Simulation summary

With r²SCAN+rVV10, we obtain for Ba$_4$Sb$_2$Te [Pbam, orthorhombic] a shear modulus G of 11 GPa and an elastic modulus (E) of 30 GPa.
With DFT-r2SCAN, we obtain for NaTi3Ru3AlBi [I-4m2] a shear modulus G of 45 GPa and an elastic modulus (E) of 114 GPa.